Simulation summary

Calculations on the transition state of the gas-phase ligand exchange TaH3Cp2 + Al(CH3)3 → TaH3(CH3)Cp + Al(CH3)2Cp (singlet pathway) with ωB97X-D3(BJ) yield a bond-breaking Ta···C distance of 2.44 Å, a Mayer bond order (MBO) of the Ta–C bond being broken of 1.17, a bond-breaking Al···C distance of 2.35 Å, a Mayer bond order (MBO) of the Al–C bond being broken of 0.40, a Ta-C distance (forming bond) of 2.37 Å and a Mayer bond order of the developing tantalum–carbon bond of 0.74.
With HSE06 on r²SCAN geometries, we obtain for an In atom (bonded to 5 O; 2.86 Å from the defect) at an O vacancy holding two H (charge +2; as one H on metal and a hydroxyl; the missing O was bonded to 3 In; nearest metals In at 1.9 Å, In at 2.2 Å, In at 2.7 Å, In at 3.1 Å and In at 3.3 Å) in amorphous In-Zn oxide (In:Zn = 5:1) (remark: such values missed their lab check, which had only other elements; a learned potential made the glass) a ¹¹⁵In quadrupole coupling C_Q (eQV_zz/h) of -114 MHz.
With r2SCAN meta-GGA, we obtain for polar orthorhombic (Pca21) ZrO2 with Ba on 3.12% of the cation sites and Nb on 6.25% of the cation sites (stress-free, one quasi-random Zr29Nb2BaO64 cell, lowest unconstrained path found for polarization reversal in 32 formula units) (remark: not checked against measurements) a polarization reversal barrier of 24.6 meV per formula unit.
Calculations on an O atom (bonded to 4 Zn; 3.52 Å from the defect) at an O vacancy holding one H (charge -1; as H on metal; the missing O was bonded to 3 In and 1 Zn; nearest metals In at 2.1 Å, Zn at 2.3 Å, In at 2.4 Å, In at 2.4 Å and In at 3.1 Å) in amorphous In-Ga-Zn oxide (In:Ga:Zn = 1:3:6) with r2SCAN meta-GGA (remark: not checked against measurements; a learned potential made the glass; it may ionize in a larger cell; metals trap two of the electrons, and in HSE06 such forms are almost never as stable as charge +1; without the cell's charged background, about 0.2 eV higher per unit of positive charge; with the core hole its sign may differ) yield an initial-state contribution to the O 1s binding energy shift from the average over O atoms in the defect-free film of 0.04 eV and an initial-state O 1s core-level shift (CLS) from the same atom's binding energy in the pristine structure of 0.20 eV.
With RPBE//rev-vdW-DF2, we obtain for CHCNH* dissociating to CHCN* + H* on Al/Cu-terminated θ-CuAl₂(101) an energy barrier for the surface reaction from the adsorbed initial state of 0.93 eV.
With r²SCAN ΔSCF on r²SCAN+rVV10 geometries, we obtain for a C atom (in C4H9S; bonded to 2 H and 2 C; one of 2 alike) of reacted BuSH (split into C4H9S (on Ru) and H (on Ru)) on bare RuAl(110) (coverage 1.00 per nm²) (remark: not checked against measurements; other products may be lower) a core-level C 1s binding-energy shift (relative to C bonded to 2 H and 2 C in gaseous BuSH, the lower in binding energy of 2 such, after adding the adsorbate-free surface's work function) of -1.22 eV, an initial-state part of the C 1s shift (relative to C bonded to 2 H and 2 C in gaseous BuSH, the lower in binding energy of 2 such, after adding the adsorbate-free surface's work function) of 0.86 eV and a final-state (screening) part of the C 1s shift (relative to C bonded to 2 H and 2 C in gaseous BuSH, the lower in binding energy of 2 such, after adding the adsorbate-free surface's work function) of -2.08 eV.
Calculations on cleavage on the (111) plane of CdSe [F-43m] (cut between atomic planes 2.65 Å apart, with Cd outermost on one side and Se on the other) with r2SCAN meta-GGA (remark: not checked against measurements; may depend on the slab's thickness) yield a relaxed cleavage energy (sum over both faces, 1×1 cell) of 1.932 J/m2, a rigid W_sep (both faces together, unrelaxed) of 2.03 J/m2 and an unrelaxed cleavage energy per broken bond of 2.06 eV.
With harmonic transition-state theory on RPBE//rev-vdW-DF2, we obtain for the reaction SiI3OC(CH3)(CHC(CH3)(O))* → SiI2OC(CH3)(CHC(CH3)(O))* + I* on Co/Si-terminated CoSi2(110) (remark: the saddle has no imaginary mode on a rigid slab) a log10 of the site-normalized backward rate constant in s⁻¹ at unit coverages, 300 °C of -3.8 and a log10 of the reactive uptake coefficient per gas-surface collision at T = 300 °C of -13.4.
With DFT-LDA, we obtain for (Pb, H) co-doped anatase TiO₂ (1 Pb_Ti + 2 H_i in 16 f.u.) (lowest-energy configuration found, zero stress, space group C2, axes of the ideal anatase cell with a ≤ b) (remark: the same calculation in PBEsol on the r2SCAN+rVV10 structure missed its lab check) an optical dielectric constant ε_opt (E ∥ a) of 6.56, a b-axis optical permittivity of 6.56 and a high-frequency dielectric constant along c of 6.14.
With detailed balance with unit sticking on RPBE//rev-vdW-DF2, we obtain for Al(N(CH3)2)3 adsorbed on Al-terminated D023-ZrAl3(110) (remark: the same calculation in rev-vdW-DF2 missed its lab check on binding energies) a log10 of the rate constant for desorption in s⁻¹ at 200 °C of 8.1, a log10 of the rate constant for desorption in s⁻¹ at 300 °C of 10.1 and a log10 of the rate constant for desorption in s⁻¹ at 400 °C of 11.5.
With PBEsol on r²SCAN geometries, we obtain for Nb substituted at the Ti position in non-crystalline Ru₅₀Ti₅₀ (sample mean, one value per site) (remark: not checked against measurements; a learned potential made the glass; only 1 site gave a value) a ΔE_sub, reference: bulk Nb, bulk Ti of 0.63 eV.
Calculations on the 12 O atoms (those within 4 Å of the defect) at an O vacancy (charge +2; the missing O was bonded to 1 In, 1 Ga and 1 Zn; nearest metals In at 2.3 Å, Zn at 2.7 Å, Zn at 2.7 Å, Ga at 3.2 Å and Ga at 3.4 Å) in amorphous mixed oxide of indium, gallium and zinc in the atomic proportions 4:2:3 with r2SCAN meta-GGA (remark: not checked against measurements; a learned potential made the glass; includes a lasting rearrangement of the glass; without the cell's charged background, about 0.2 eV higher per unit of positive charge) yield an average initial-state O 1s core-level binding energy shift relative to the same atoms in the defect-free structure of -0.01 eV.